First-principles data

cobalt impurity at the (10-11)[1-210] symmetric tilt boundary in hexagonal close-packed ruthenium, area per solute atom of 0.66 nm²
functional: DFT-r2SCAN
remark: only its sign was checked against measurements
ΔW$_{sep}$ per solute atom (Rice-Wang), solute at the most stable site of either fracture surface, negative for embrittlement: -0.15 eV
change in ideal work of separation per area, solute in its most stable free-surface site on either side: -0.04 J m-2

Co at the coincidence interface of Cu(001) with TiN(001), one solute atom per 0.83 nm², matched at 13:9 surface cells, rotated by 33.7°, TiN strained by 1.5% and 1.5%
functional: DFT-r2SCAN
remark: this method missed its lab check; an idealized interface, with no sites tried inside the TiN
Rice-Wang change in cleavage work per impurity atom (negative when embrittling), impurity left on the Cu side of the cleaved interface: 0.46 eV
solute-induced change in work of separation, with the solute on the Cu side after fracture: 0.09 J m-2